Simulation summary

Pb3S2Se (space group C2/c, No. 15) by r2SCAN+rVV10 → volume per atom 27 Å³/atom
Ca2HfSe4 (calcium hafnium selenide) (space group I4/mmm, No. 139) by PBEsol → volume per atom 27 Å³/atom
perovskite gadolinium scandate, uniaxial [100] strain of +3%, laterally clamped by B1WC → maximum local spin moment 6.835 μ_B
LaRhP (lanthanum rhodium phosphide) (space group P-6m2, No. 187) by r2SCAN-L → volume per atom 21 Å³/atom
TiPtGe (space group P-6m2) by PBEsol → N(E) within ~0.2 eV of EF 0.480 states/eV per atom, average vF 2.882 10⁵ m/s, Hill shear modulus 70.96 GPa, Hill Young's modulus EH 188.9 GPa, elastic constant C11 321.1 GPa, elastic constant C12 203.8 GPa
SrNiSO6 (space group P312, No. 149) by HISS+SOC → computed VBM–CBM gap 4.0 eV
TlScF6 (thallium scandium fluoride) (space group R-3, No. 148), at a pressure of 15 GPa by HISS → computed VBM–CBM gap 7.4 eV
HfTiZrSn (space group P4mm) by PET-OMat-S (machine-learned potential) → E_form -0.2 eV per atom